Computed values

crystal & system & functional & remark & χ (from bulk CBM, face with higher E$_{vac}$) [eV] & bulk-referenced electron affinity (lower-vacuum-level side) [eV] \\
\hline
slab model of the tetragonal HfO$_2$ (001) surface (P42/nmc, free-standing, 6 cation layers) & indices referred to a 3.6 × 3.6 × 5.2 Å cell, 2 O adsorbed as peroxide per 25 Å² surface cell on each side & r²SCAN+rVV10 & not checked against measurements; it may have no barrier to the lower form; only metastable; the k-mesh can miss a band edge & 4.24 & 2.70 \\